CH8N4O4Se [#2] (on the lattice of CH8N4O4S) was studied in vdW-DF2 (remark: doubtful), where its hole mass (harmonic mean over directions) equals 4.931 m_e.

Within WC, Bi1 La1 O3 [#12] is found to have a hole mass (harmonic mean over directions) of 3.147 m_e.

At3 P1 [#148] (+1.5% biaxial strain in the (0001) plane) was studied in rev-vdW-DF2, where its hole mass (harmonic mean over directions) equals 0.729 m_e.

Within r²SCAN+rVV10, BiFeO3 [P4mm] (+1.5% uniaxial strain along [100]) (remark: doubtful) is found to have a hole mass (harmonic mean over directions) of 3.014 m_e.

Within r²SCAN+D3(BJ), As2 C2 O6 S2 [#15] (at 6 GPa) is found to have a hole mass (harmonic mean over directions) of 0.817 m_e.

Bi2 Ca4 O2 Pb1 [#25] was studied in AM05 (remark: doubtful), where its hole mass (harmonic mean over directions) equals 0.150 m_e.

Within DFT (PBEsol), CdSnO3 [R-3c] is found to have a hole mass (harmonic mean over directions) of 2.085 m_e, a shear modulus (Hill average) of 68.48 GPa, a Young's modulus (Hill average) of 181.2 GPa, an elastic constant C11 of 303.5 GPa and an elastic constant C12 of 155.4 GPa.

Within r2SCAN meta-GGA, Cu2 Nb1 O6 V1 [#146] (-4.5% uniaxial strain along [0001], other dimensions held) (remark: doubtful) is found to have a hole mass (harmonic mean over directions) of 2.903 m_e.

Within TM, Al2 In1 P3 [#12] (at 1 GPa) (remark: doubtful) is found to have a hole mass (harmonic mean over directions) of 0.370 m_e.

ordered Sc0.6Ga0.4N [#119] (-3.6% biaxial strain in the (001) plane) was studied in DFT (PBEsol), where its hole mass (harmonic mean over directions) equals 0.882 m_e, its energy relative to the unstrained cell equals 21.09 meV/atom and its mean in-plane stress, positive in tension equals -7.483 GPa.

K1 Sc1 Te2 [#166] was studied in r2SCAN meta-GGA, where its hole mass (harmonic mean over directions) equals 0.315 m_e, its shear modulus (Hill average) equals 20.85 GPa, its Young's modulus (Hill average) equals 51.70 GPa, its elastic constant C11 equals 65.09 GPa and its elastic constant C12 equals 17.92 GPa.

barium titanate [#38] (+5.4% shear strain between [001] and [010]) was studied in HISS+SOC (remark: doubtful), where its hole mass (harmonic mean over directions) equals 1.162 m_e.

Ruddlesden–Popper Sr3Ti2O7 [#139] was studied in r2SCAN meta-GGA, where its hole mass (harmonic mean over directions) equals 1.403 m_e.

As1 C1 F5 N2 O1 S2 [#14] was studied in N12 (remark: doubtful), where its hole mass (harmonic mean over directions) equals 9.300 m_e.

C20H18 [C2] (+2.4% biaxial strain in the (001) plane) was studied in r²SCAN+rVV10, where its hole mass (harmonic mean over directions) equals 3.019 m_e, its energy relative to the unstrained cell equals 0.197 meV/atom and its mean in-plane stress, positive in tension equals 0.168 GPa.

ordered YAgSe0.75S0.25Te [#6] (+1.8% shear strain between [001] and [010]) was studied in r2SCAN meta-GGA, where its hole mass (harmonic mean over directions) equals 0.740 m_e, its energy relative to the unstrained cell equals 0.569 meV/atom and its shear stress equals 0.372 GPa.

ordered Cs0.5K0.5CaSb [#99] was studied in DFT-LDA (remark: doubtful), where its hole mass (harmonic mean over directions) equals 0.936 m_e.

Within rev-vdW-DF2, arsenic monoselenide [#14] (-2% uniaxial strain along [010]) is found to have a hole mass (harmonic mean over directions) of 0.721 m_e, an energy relative to the unstrained cell of 0.761 meV/atom and a uniaxial stress, positive in tension of -0.442 GPa.

ordered ZnSe0.2Te0.8 [#119] was studied in DFT-LDA, where its hole mass (harmonic mean over directions) equals 0.171 m_e.

Br1 Cs2 I5 K4 [#38] (+3.6% shear strain between [001] and [010]) was studied in r2SCAN meta-GGA, where its hole mass (harmonic mean over directions) equals 1.263 m_e, its energy relative to the unstrained cell equals 0.538 meV/atom and its shear stress equals 0.102 GPa.

CdSnCl6 [P312] was studied in mTASK, where its hole mass (harmonic mean over directions) equals 1.278 m_e.

Within HSE06 hybrid DFT, ordered Rb0.75K0.25Na0.5Li0.5Te [#42] (remark: doubtful) is found to have a hole mass (harmonic mean over directions) of 0.955 m_e.

Be1 Cd3 Se1 Te3 [#38] was studied in DFT (PBEsol), where its hole mass (harmonic mean over directions) equals 0.195 m_e.

V2O5 [Pbam] (+3% shear strain between [010] and [001]) was studied in r2SCAN meta-GGA (remark: doubtful), where its hole mass (harmonic mean over directions) equals 2.317 m_e.